First-principles data

low quartz SiO₂(101̄0) with 7.6 vicinal silanols per square nanometre, etch step (*O)3SiF + Cl2(g) → (*O)2SiClF + *OCl (Cl2 breaking the Si-O back bond), periodic slab with a lateral area of 1.31 nm² by HSE06-D3(BJ)//r²SCAN+rVV10 (remark: the reference surface relaxed to a lower form) => computed E_gap (thin slab, incl. surface states, before reaction) 7.33 eV, energy of the highest occupied state of the initial slab, referenced to vacuum -9.11 eV, E_LUMO − E_vac of the slab before reaction -1.77 eV, computed Eg of the thin slab at the TS, surface states included 1.74 eV, computed electronic gap of the thin slab model with surface-bound products, counting surface states 5.34 eV